r²SCAN + spin-orbit coupling run on ordered Ba1.5Sr0.5GeO4 [P-3m1, #164], conduction electrons finished: absolute Seebeck coefficient S(T = 900 K) at doping level N = 1e+18 cm⁻³ = -522 uV/K, absolute Seebeck coefficient S(T = 900 K) at doping level N = 1e+19 cm⁻³ = -325 uV/K, absolute Seebeck coefficient S(T = 900 K) at doping level N = 1e+20 cm⁻³ = -147 uV/K